Simulation summary

Cd2 In1 O6 Sb1 (space group R3, no. 146) (+0.75% uniaxial strain along [0001]) was studied in DFT-r2SCAN, where its effective mass of electrons equals 0.19 m_e.
Within MACE-MPA-0 (machine-learned potential), Bi1 Hg1 Sn1 (space group I4mm, no. 107) is found to have a volume of 29.3 A^3/atom.